TaIr (Pmma) / r²SCAN (remark: not checked against measurements; the lattice has imaginary phonons at 295 K in one or more functionals) / contribution of open sheets to the total Fermi surface area 88 % / closed hole pocket share of the Fermi surface area 8 % / closed electron pocket share of the Fermi surface area 4 %